At the r²SCAN level, the O-Al pair (O_{i}–Al_{Si}) in diamond cubic silicon (charge +1) (remark: such values missed their lab check; one k-point can split like atoms by about 0.3 eV; the frozen core may make Si's shifts 10 to 20% too large) shows an initial-state Si 2p binding-energy shift from the perfect crystal (mean over 2 atoms 2.2 Å from the defect's centre) of 1.52 eV, an initial-state Si 2p binding-energy shift from the perfect crystal (mean over 2 atoms 2.8 Å from the defect's centre) of -0.12 eV, an initial-state Si 2p binding-energy shift from the perfect crystal (mean over 2 atoms 3.6 Å from the defect's centre) of 0.66 eV, an initial-state Si 2p binding-energy shift from the perfect crystal (mean over 4 atoms 3.8 Å from the defect's centre) of 0.27 eV, an initial-state Si 2p binding-energy shift from the perfect crystal (mean over 4 atoms 4.1 Å from the defect's centre) of 0.23 eV and an initial-state Si 2p binding-energy shift from the perfect crystal (mean over 2 atoms 4.4 Å from the defect's centre) of 0.24 eV.

According to r2SCAN+rVV10, the reaction EtOH → OEt* + H* (by O-H scission; EtOH = ethanol) on amorphous HfO2 with 6.7 OH per nm² (1.19 nm² cell) (remark: one patch of a glass that a learned potential made) has a length of the new H-O bond in the product of 0.97 Å and a length of the new O-Hf bond in the product of 2.01 Å.

At the r2SCAN+rVV10 level, one Ne atom on free-standing graphene with a six-atom hole (one ring) whose 6 rim atoms are replaced by N (in its physisorption well) shows a distance from the sheet's mid-plane of 1.64 Å, a lateral distance from the defect's centre of 0.01 Å, a Bader charge of Ne of -0.01 e, a shortest distance from the guest Ne to the sheet's N of 3.27 Å, a largest displacement of an atom of the sheet of 0.00 Å and a net spin moment of 0.00 μB.

According to r2SCAN+rVV10, the reaction CoCp(CO)2 → Co(C5H5)(CO)* + CO (CoCp(CO)2 = dicarbonyl(cyclopentadienyl)cobalt) on amorphous SiO2 with 4.1 OH/nm² (1.45 nm² cell) (remark: one patch of a glass that a learned potential made; the slab has a lower form) has a Bader charge of the reacting O atom at the transition state of -1.47 e, a Bader charge of the reacting Co atom at the transition state of 0.80 e and a Bader charge of the reacting C atom at the transition state of 1.11 e.

At the RPBE ΔSCF on r2SCAN+rVV10 geometries level, a surface Ru atom (bonded to 9 Ru, and to C of the adsorbate; level with the adsorbate-free surface's top heavy atom) beside intact adsorbed CF3COOH on clean Ru(0001) (coverage 0.99 per nm²) (remark: its lab check passed, but had no case like this) shows a core-level Ru 3d5/2 binding energy (from the Fermi level, calibrated to one measured line) of 279.67 eV and a core-level Ru 3d5/2 binding-energy shift (relative to the substrate's own line) of -0.33 eV.

According to optB88-vdW//r2SCAN+rVV10, the reaction [C4H10O3P]H* + Hf(MeCp)2Me(OMe) → [C4H10O3P]Hf(MeCp)2(OMe)* + CH4 (Hf(MeCp)2Me(OMe) = methoxo(methyl)bis(methylcyclopentadienyl)hafnium) at a full inhibitor layer of butylphosphonic acid (bound by BuPO3H2 → PC4H10O3* + ½ H2; 5.4 per nm²), less one molecule per cell, on clean W(110) (1.48 nm² cell) (remark: not checked against measurements; the reference layer relaxed to a lower form) has a transition-state energy (relative to the separated reactants) of 0.73 eV and an activation barrier (from the adsorbed state) of 1.60 eV.

At the RPBE level, a single Ru adatom on one layer of pseudomorphic Nb on Ta(110) (remark: not checked against measurements; the added element's arrangement is assumed) shows a hopping diffusion barrier in the easiest direction of 0.500 eV.

At the RPBE//rev-vdW-DF2 level, the decomposition of surface-bound SiH2F to surface-bound SiH2 and fluorine adatom on Mo(321) (remark: not checked against measurements) shows a reaction energy (each species adsorbed separately) of -0.35 eV.